First-principles data

formula & case & method & remark & transition level above valence band of monolayer WS2 (+1/-1) [eV] \\
\hline
interstitial hydrogen close to the interface of a-HfO2 on 1L WS2 & at a depth of 0.4 Å inside the single-layer WS2 measured from interface 1, with 1 O bond(s) in the +1 charge state and 1 Hf bond(s) in the -1 charge state & TASK & one site in one model; one charge is only metastable; its depth differs with its charge; the same calculation in HSE06 missed its lab check & 2.24 \\